Simulation summary

Within HSE06 + transition-state theory with r2SCAN prefactors, H interstitial in 1:1:1 (In:Sn:Zn) amorphous In-Sn-Zn oxide (averaged over samples) (remark: a learned potential made the glass; the activation energy is too high, to judge by measurements on In-Ga-Zn oxides) is found to have a log10 of the defect's diffusivity in cm²/s (charge +1, at 100 °C) of -19.3, a log10 of the defect's diffusivity in cm²/s (charge +1, at 200 °C) of -15.6, a log10 of the defect's diffusivity in cm²/s (charge +1, at 300 °C) of -13.2 and a log10 of the defect's diffusivity in cm²/s (charge +1, at 400 °C) of -11.5.
interstitial H in amorphous In-W-Zn oxide (In:W:Zn = 3:1:2) (155-atom sample no. 3) was studied in HISS + transition-state theory with r2SCAN prefactors (remark: a learned potential made the glass; the activation energy is too high, to judge by measurements on In-Ga-Zn oxides), where its log10 of the defect's diffusivity in cm²/s (at 100 °C, Fermi level at the conduction band minimum, with trapping at charge -1) equals -21.3, its log10 of the defect's diffusivity in cm²/s (at 200 °C, Fermi level at the conduction band minimum, with trapping at charge -1) equals -17.0, its log10 of the defect's diffusivity in cm²/s (at 300 °C, Fermi level at the conduction band minimum, with trapping at charge -1) equals -14.2 and its log10 of the defect's diffusivity in cm²/s (at 400 °C, Fermi level at the conduction band minimum, with trapping at charge -1) equals -12.2.
H interstitial in 2:2:1 (In:Ga:Zn) amorphous In-Ga-Zn oxide (realization no. 6 of the 168-atom cell) was studied in r2SCAN + transition-state theory (remark: a learned potential made the glass; the activation energy is too high, to judge by measurements; corrected for the glass's own relaxation), where its log10 of the defect's diffusivity in cm²/s (charge +1, at 100 °C) equals -16.5, its log10 of the defect's diffusivity in cm²/s (charge +1, at 200 °C) equals -13.5, its log10 of the defect's diffusivity in cm²/s (charge +1, at 300 °C) equals -11.5 and its log10 of the defect's diffusivity in cm²/s (charge +1, at 400 °C) equals -10.1.
interstitial H in amorphous In-Ga oxide (In:Ga = 1:5) (180-atom sample no. 4) was studied in HSE06 + transition-state theory with r2SCAN prefactors (remark: a learned potential made the glass; the activation energy is too high, to judge by measurements), where its log10 of the defect's diffusivity in cm²/s (at 100 °C, Fermi level at the conduction band minimum, with trapping at charge -1) equals -18.7, its log10 of the defect's diffusivity in cm²/s (at 200 °C, Fermi level at the conduction band minimum, with trapping at charge -1) equals -15.0 and its log10 of the defect's diffusivity in cm²/s (at 300 °C, Fermi level at the conduction band minimum, with trapping at charge -1) equals -12.6.
Within HSE06 (relaxed in HSE06) + transition-state theory with r2SCAN prefactors, an O vacancy in amorphous In-Ga-Zn oxide (In:Ga:Zn = 10:1:1) (177-atom sample no. 1) (remark: a learned potential made the glass; not checked against measurements; the highest saddle's energy is only estimated; a lower path may be missing) is found to have a log10 of the defect's diffusivity in cm²/s (charge +2, at 100 °C) of -24.3, a log10 of the defect's diffusivity in cm²/s (charge +2, at 200 °C) of -19.2, a log10 of the defect's diffusivity in cm²/s (charge +2, at 300 °C) of -15.8 and a log10 of the defect's diffusivity in cm²/s (charge +2, at 400 °C) of -13.5.
H at an interstitial site in a-SnO2 (realization no. 4 of the 156-atom cell) was studied in DD-PBE0 + transition-state theory with r2SCAN prefactors (remark: a learned potential made the glass; the activation energy is too high, to judge by measurements on In-Ga-Zn oxides), where its log10 of the defect's diffusivity in cm²/s (charge +1, at 100 °C) equals -18.0, its log10 of the defect's diffusivity in cm²/s (charge +1, at 200 °C) equals -14.7, its log10 of the defect's diffusivity in cm²/s (charge +1, at 300 °C) equals -12.4 and its log10 of the defect's diffusivity in cm²/s (charge +1, at 400 °C) equals -10.8.
an O vacancy in amorphous In-Ga-Zn oxide (In:Ga:Zn = 3:2:1) (174-atom sample no. 6) was studied in HSE06 + transition-state theory with r2SCAN prefactors (remark: a learned potential made the glass; not checked against measurements; corrected for the glass's own relaxation), where its log10 of the defect's diffusivity in cm²/s (charge +2, at 100 °C) equals -22.7, its log10 of the defect's diffusivity in cm²/s (charge +2, at 200 °C) equals -17.7, its log10 of the defect's diffusivity in cm²/s (charge +2, at 300 °C) equals -14.4 and its log10 of the defect's diffusivity in cm²/s (charge +2, at 400 °C) equals -12.0.
Within DD-PBE0 + transition-state theory with r2SCAN prefactors, interstitial H in amorphous In-Ti oxide (In:Ti = 5:1) (mean over samples) (remark: a learned potential made the glass; the activation energy is too high, to judge by measurements on In-Ga-Zn oxides) is found to have a log10 of the defect's diffusivity in cm²/s (charge +1, at 100 °C) of -18.4, a log10 of the defect's diffusivity in cm²/s (charge +1, at 200 °C) of -14.8, a log10 of the defect's diffusivity in cm²/s (charge +1, at 300 °C) of -12.4 and a log10 of the defect's diffusivity in cm²/s (charge +1, at 400 °C) of -10.7.
interstitial H in amorphous In-Al-Zn oxide (In:Al:Zn = 3:1:2) (154-atom sample no. 6) was studied in HSE06 + transition-state theory with r2SCAN prefactors (remark: a learned potential made the glass; the activation energy is too high, to judge by measurements on In-Ga-Zn oxides), where its log10 of the defect's diffusivity in cm²/s (charge +1, at 100 °C) equals -15.5, its log10 of the defect's diffusivity in cm²/s (charge +1, at 200 °C) equals -12.6, its log10 of the defect's diffusivity in cm²/s (charge +1, at 300 °C) equals -10.7 and its log10 of the defect's diffusivity in cm²/s (charge +1, at 400 °C) equals -9.4.
V_O defect in amorphous In-Ga-Zn oxide, In/Ga/Zn = 1/2/1 (realization no. 3 of the 171-atom cell) was studied in HSE06 (relaxed in HSE06) + transition-state theory with r2SCAN prefactors (remark: a learned potential made the glass; not checked against measurements; corrected for the glass's own relaxation), where its log10 of the defect's diffusivity in cm²/s (at 100 °C, Fermi level at the conduction band minimum, with trapping at charge 0) equals -22.6.
Within HISS + transition-state theory with r2SCAN prefactors, interstitial H in amorphous In-Hf-Zn oxide (In:Hf:Zn = 3:1:2) (145-atom sample no. 1) (remark: a learned potential made the glass; the activation energy is too high, to judge by measurements on In-Ga-Zn oxides) is found to have a log10 of the defect's diffusivity in cm²/s (charge +1, at 100 °C) of -17.2, a log10 of the defect's diffusivity in cm²/s (charge +1, at 200 °C) of -14.2, a log10 of the defect's diffusivity in cm²/s (charge +1, at 300 °C) of -12.3 and a log10 of the defect's diffusivity in cm²/s (charge +1, at 400 °C) of -10.8.